pristine bixbyite-type In2O3(111), F atom (bonded to 2 In of the surface) of reacted XeF2 (split into FXe (on O) and F (on In)), surface coverage 0.56 nm⁻² by r2SCAN+rVV10 (remark: other products may be lower) -> minimum F–In bond distance to the substrate 2.21 Å, longest F–In(surf) bond length 2.33 Å, vertical offset Δz from the highest non-H atom of the pre-adsorption surface 0.3 Å